Formula; Case; Theory; Remark; Mean static electronic polarizability [Å³]
gaseous F3NO; name: trifluoramine oxide; ωB97M-V without VV10//ωB97X-D3(BJ); not checked against measurements; 3.72
gaseous Ta(NH2)2; name: diamidotantalum; ωB97M-V without VV10//ωB97X-D3(BJ); not checked against measurements; 13.3
gaseous RhF(CO)2; name: dicarbonylfluororhodium; ωB97M-V without VV10//ωB97X-D3(BJ); not checked against measurements; 8.95
gaseous Zr(NMe2)2; name: bis(dimethylamido)zirconium; ωB97M-V without VV10//ωB97X-D3(BJ); "not checked against measurements; a ground state's spin is unsure; spin-contaminated"; 23.5